Simulation summary

Calculations on a neutral vacancy on the Cu sublattice (V_Cu) (site 2 of 2) in Cu4AgF8 (C2/m) (26-atom host supercell, chemical potentials taken from the elemental phases) with HSE06 (remark: doubtful: it includes the strain energy of another functional's geometry) yield a defect formation energy of -1.1 eV.
Calculations on WIrRhAl (I4/mmm) with HSE06 yield a density of states within about 0.4 eV of the Fermi level of 0.193 states/eV per atom, a shear modulus (Hill average) of 175.5 GPa, a Young's modulus (Hill average) of 438.9 GPa, a highest zone-centre vibration of the computed cell of 382.7 cm⁻¹, an energy of mixing from WRh2Al and WIr2Al in the P4/mmm structure of -8.549 meV/atom and a Poisson's ratio (Hill average) of 0.250.
Calculations on the (110) surface of TaRh2Al (P4/mmm) (10.2 Å film) with HSE06 yield a work function of 4.6 eV.
With r2SCAN+rVV10, we obtain for O at the Si position (O_Si) in C40 CrSi2 (P6222) (1 in every 18 substituted) a substitution energy of 1.6 eV.
With r2SCAN, we obtain for Sn at the Sb position (Sn_Sb) (site 6 of 8) in ordered In0.25Ga0.375Al0.375Sb (P1) (1 in every 16 substituted) a substitution energy of 0.8 eV.
Calculations on ordered Ba0.5Sr1.5Cu (C2/m) with r2SCAN yield a density of states within about 0.4 eV of the Fermi level of 0.869 states/eV per atom.
Calculations on a neutral vacancy on the Ta sublattice (V_Ta) (next to 6 Mo and 8 Ta) in Mo2Ta3 (R-3m) (simulation box of 35 atoms) with r2SCAN yield a density of states within about 0.4 eV of the Fermi level of 0.822 states/eV per atom.
Calculations on Bi substituting for Te (site 1 of 7) in Cd8SeTe7 (P3m1) (1 in 21) with BLYP (remark: doubtful: it includes the strain energy of another functional's geometry) yield a substitution energy of 1.8 eV.